Computed values

We ran ωB97M-V//ωB97X-D3(BJ) on the gas-phase silylation TiCpCl3 + SiH4 → Ti(SiH3)Cl3 + CpH and found that its Eckart tunneling factor at the highest transition state (100 °C) is 2.3, its Eckart tunneling factor at the highest transition state (200 °C) is 1.6, its Eckart tunneling factor at the highest transition state (300 °C) is 1.4 and its Eckart tunneling factor at the highest transition state (400 °C) is 1.3.

We ran HSE06 (relaxed in HSE06) on one F atom replacing one O atom in amorphous In-Zn oxide (In:Zn atomic ratio 1:2) (at an O site originally bonded to Zn at 1.92 Å, Zn at 1.99 Å, Zn at 2.06 Å, In at 2.28 Å, Fermi level at the conduction band minimum, against ½F2 and ½O2) (remark: a learned potential made the glass; not checked against measurements; one site in one model; includes a lasting rearrangement of the glass) and found that its formation energy (charge +1) is -1.37 eV.

We ran PBE0-D3(BJ)//ωB97X-D3(BJ) on the removal of one chlorine atom from an isolated SnCl3(NCO) molecule to leave SnCl2(NCO) (remark: not checked against measurements) and found that its bond dissociation energy at 0 K is 3.51 eV.

When the aqueous cleavage of the Ge-H bond of Ge(GeH3)3-H (a cluster model of germanium) by OH⁻ (3 further explicit waters, etchant at 1 mol/L, direct path with no adduct) is calculated with ωB97M-V/C-PCM//B3LYP-D4 (remark: this method missed its lab check), the Gibbs energy of the reactant complex relative to the separated reactants (25 °C) is 38.1 kJ/mol, the Gibbs energy of the intermediate relative to the separated reactants (with the bond broken and a new group on the center, 25 °C) is 124.7 kJ/mol, the Gibbs energy of the second transition state relative to the separated reactants (H transfer, 25 °C) is 124.4 kJ/mol and the Gibbs energy of the product complex relative to the separated reactants (25 °C) is 22.1 kJ/mol.

We ran scalar-relativistic PBE0 on an isolated pair of neutral Al and K atoms (lowest electronic state found, relative to the separate atoms) (remark: not checked against measurements) and found that its interaction energy (0.125 Å apart) is 12265.0 eV, its interaction energy (0.15 Å apart) is 8945.1 eV, its interaction energy (0.2 Å apart) is 5159.9 eV, its interaction energy (0.25 Å apart) is 3241.4 eV, its interaction energy (0.3 Å apart) is 2196.0 eV and its interaction energy (0.35 Å apart) is 1586.7 eV.

When a Zn atom (with a share of the trapped electrons; neighbours O at 2.02, 2.04 and 2.05 Å; nearest metal In at 2.52 Å; 3.48 Å from the defect) at interstitial H (charge -1; as a hydroxyl; nearest metals Zn at 2.6 Å, Ga at 2.7 Å, In at 2.7 Å, Zn at 2.8 Å and Ga at 2.8 Å) in InGaZnO4 in the amorphous phase is calculated with LAK ΔSCF on r²SCAN geometries (remark: not checked against measurements; a learned potential made the glass; metals trap two of the electrons, and in HSE06 such forms are almost never as stable as charge +1; without the cell's charged background, about 0.2 eV higher per unit of positive charge), the core-level Zn 2p binding-energy shift (relative to its element's mean in the defect-free film) is 0.20 eV.

When Al/IrAl(110), CsCl-type substrate, one adsorbed Al atom per cell (101 Å² surface cell) is calculated with r²SCAN + Boltzmann transport (remark: this method missed its lab check on pure metals; a wider cell would probably scatter more), the diffuseness 1 - p of electron scattering (share of drift momentum lost, 0 if specular) is 0.300, the added resistivity times thickness per surface of a thick film (averaged over current directions) is 13.04 μΩ cm nm, the added resistivity times thickness per surface of a thick film (current along [001]) is 7.18 μΩ cm nm, the added resistivity times thickness per surface of a thick film (current along [1-10]) is 18.72 μΩ cm nm, the diffuse-scattering cross-section per defect is 5.3 Å² and the rise in resistivity times thickness over the clean surface's, scaled to one defect per nm² is 2.28 μΩ cm nm.

We ran ωB97X-D3(BJ) on gaseous GaCl2(OSiMe3) (name: dichloro(trimethylsiloxo)gallium) and found that its Hirshfeld charge on the Ga atom is 0.60 e, its least positive Hirshfeld charge on one Cl atom is -0.19 e, its most positive Hirshfeld charge on one Cl atom is -0.18 e and its Hirshfeld charge on the trimethylsiloxo ligand is -0.23 e.

When MoO2Cl2 adsorbed on a full inhibitor layer of benzotriazole (bound by benzotriazole + OH* → C6H4N3* + H2O; 3.6 per nm²), less one molecule per cell, on amorphous Al2O3 with 7.2 OH per nm² (1.11 nm² cell, gas at 10 Pa) is calculated with transition-state theory on r²SCAN+rVV10 (remark: not checked against measurements; one patch of a glass that a learned potential made; the slab has a lower form; with estimated vibrations), the log10 of the equilibrium fractional coverage by the intact molecule, ignoring reactions (400 °C) is -4.7.

When N on O's site in Cu2O [Pn-3m] (in its lowest form at each charge) is calculated with r2SCAN (remark: not checked against measurements), the relaxation volume (charge -1, Fermi level at the valence band top) is -1.8 Å³, the relaxation volume (charge -1, Fermi level at the conduction band bottom) is -4.7 Å³, the slope of the formation energy with tensile biaxial strain in the (001) plane (charge -1, Fermi level at the valence band top) is 4 meV/% and the slope of the formation energy with tensile strain under uniaxial stress along [110] (charge -1, Fermi level at the valence band top) is 1 meV/%.

When [CoF2(H2O)4]⁺ dissolved in water (octahedral, singlet) is calculated with B3LYP-D4/C-PCM with no outer waters, the O-H bond length of the most positive H is 0.975 Å, the zero-point energy is 283.2 kJ/mol and the coordination number of Co is 6.

When Mo(C2H5)F2* → Mo(C2H5)F* + F* on Mo(110) is calculated with harmonic transition-state theory on RPBE//rev-vdW-DF2 (remark: the saddle has no imaginary mode on a rigid slab), the log10 of the forward rate constant in s⁻¹ (200 °C) is 7.6, the log10 of the forward rate constant in s⁻¹ (300 °C) is 8.5, the log10 of the forward rate constant in s⁻¹ (400 °C) is 9.2 and the log10 of the backward rate constant in s⁻¹ (300 °C, per site at unit coverages) is 6.2.

When the reaction O-AlCl2* + H → O-AlCl* + HCl (ligand's removal by a hydrogen atom; following O-H* + AlCl3 → O-AlCl2* + HCl; the grafted Al is bonded to one O and one OH of the surface) on α-cristobalite SiO2(101) with 4.9 single silanols per nm² (1.63 nm² cell) is calculated with transition-state theory on rev-vdW-DF2//r²SCAN+rVV10 (remark: not checked against measurements), the log10 of the rate of crossing the barrier in s⁻¹ (from the gas at 1 Torr, per free site, 100 °C) is -4.0, the log10 of the rate of crossing the barrier in s⁻¹ (from the gas at 1 Torr, per free site, 200 °C) is -2.0, the log10 of the rate of crossing the barrier in s⁻¹ (from the gas at 1 Torr, per free site, 300 °C) is -0.7 and the log10 of the rate of crossing the barrier in s⁻¹ (from the gas at 1 Torr, per free site, 400 °C) is 0.2.

We ran LDA on polar orthorhombic (Pca21) HfO2 with La on 12.5% of the cation sites and Ta on 12.5% of the cation sites (stress-free, one quasi-random Hf24La4Ta4O64 cell) (remark: not checked against measurements; the polar phase is strongly distorted) and found that its lattice constant a is 5.219 Å, its lattice constant b is 5.051 Å and its lattice constant c is 5.064 Å.

When an O atom (bonded to 1 In and 2 Zn; 3.05 Å from the defect) at an O vacancy (charge 0; the missing O was bonded to 1 In, 1 Ga and 2 Zn; nearest metals Ga at 1.7 Å, Zn at 1.7 Å, In at 1.8 Å, Zn at 2.3 Å and In at 3.4 Å) in amorphous 1:1:2 indium-gallium-zinc oxide is calculated with HSE06 on r²SCAN geometries (remark: such values missed their lab check; a learned potential made the glass), the quadrupole coupling C_Q of ¹⁷O is -3.41 MHz.

When a Hf-on-Si substitution in 4H-silicon carbide [P6_3mc] (4H polytype, quasi-cubic (k) Si site, neutral, averaged over directions) is calculated with HSE06 (partly with r²SCAN force constants) + T-matrix and Boltzmann transport (remark: the same calculation in r2SCAN missed its lab check; from a small supercell, whose images affect the defect strongly), the threshold defect concentration (lowering the lattice thermal conductivity at 300 K by 10%) is 9.7e+17 cm⁻³ and the threshold defect concentration (lowering the lattice thermal conductivity at 300 K by 50%) is 2.7e+19 cm⁻³.

When a freestanding (110) thin film (t = 1.82 nm) of tetragonal tungsten disilicide [I4/mmm] (8 atomic layers, 300 K, current along [1-1-1]) is calculated with RPBE on rescaled r²SCAN geometries (remark: not checked against measurements), the ballistic conductance per width is 8.79 G₀/nm, the ballistic conductance per cross-sectional area is 0.371 ×10¹⁵ S/m², the ratio to the bulk's ballistic conductance per area is 2.33 and the ratio to the bulk's conductivity (at the same constant relaxation time) is 1.05.

We ran HSE06-D3(BJ)//r²SCAN+rVV10 on the reaction C(CH3)3* → H* + CH2C(CH3)2(g) (β-hydride elimination; the group's β H atom goes to the Si atom that bore the alkyl) at the two atoms of one dimer (Si-C(CH3)3 and Si-H) on 2×1-reconstructed Si(001), otherwise H-terminated (2.36 nm² cell) (remark: not checked against measurements) and found that its reaction energy (to the separated products) is 1.49 eV.

When an O vacancy with added 2 F near the interface of amorphous Al2O3 on amorphous InGaZn4O7 (0.2 Å into the amorphous InGaZn4O7 from interface 2) is calculated with HSE06 (remark: one site in one model; a lower structure may be missing; not checked against measurements), the binding energy (positive if bound) relative to 2 separate atoms of interstitial F 7.0 Å into the amorphous InGaZn4O7 (Fermi level at the VBM of amorphous InGaZn4O7) is -3.45 eV and the binding energy (positive if bound) relative to 2 separate atoms of interstitial F 7.0 Å into the amorphous InGaZn4O7 (Fermi level at mid-gap of amorphous InGaZn4O7) is 1.50 eV.

When the reaction O-H* + AlEt3 → O-AlEt2* + C2H6 (first ligand exchange) on hydroxylated m-ZrO2(001) with 7.5 bridging OH groups per nm² (1.07 nm² cell) is calculated with r²SCAN+rVV10, the zero-point correction to the activation barrier (from the adsorbed state) is -0.08 eV, the zero-point correction to the transition-state energy (relative to the separated reactants) is -0.05 eV, the zero-point correction to the adsorption energy before reaction is 0.04 eV and the zero-point correction to the reaction energy (from the separated reactants to the separated products) is 0.04 eV.

We ran PBEsol on W(110) with Co in a quarter of its top layer (remark: the added element's arrangement is assumed) and found that its d-band centre of top-layer Co relative to the Fermi level is -1.20 eV and its d-band centre of top-layer W relative to the Fermi level is -0.06 eV.

When a near-interface O vacancy in SiO2/Si3N4 (1.5 Å into the amorphous SiO2 from interface 1, at a site bonded to 2 Si) is calculated with r2SCAN (remark: one site in one model; one charge is only metastable; includes a wider rearrangement of the stack; not converged with the cell's size; the same calculation in HSE06 missed its lab check), the transition level above valence band of amorphous Si3N4 (+2/0) is -0.62 eV.

When the 180° domain boundary on (31-40) in wurtzite MgSe (an IDB* with a kink every 3½ cells, whose step moves those kinks) is calculated with HSE06 on r²SCAN+rVV10 geometries (remark: not checked against measurements), the wall energy is 77.7 mJ/m² and the barrier for the whole wall to move one step is 44.8 mJ/m².

When an In atom (neighbours O at 2.14, 2.16, 2.16, 2.18 and 2.24 Å; nearest metal Ga at 3.12 Å; 2.05 Å from the defect) at an O vacancy (charge +2; the missing O was bonded to 2 In and 1 Ga; nearest metals In at 2.0 Å, In at 2.4 Å, Ga at 2.6 Å, Ga at 3.0 Å and Ga at 3.4 Å) in amorphous 3:2:1 indium-gallium-zinc oxide is calculated with HSE06 on r²SCAN geometries (remark: such values missed their lab check, which had only other elements; a learned potential made the glass), the quadrupole coupling C_Q of ¹¹⁵In is 202 MHz and the field-gradient asymmetry η is 0.47.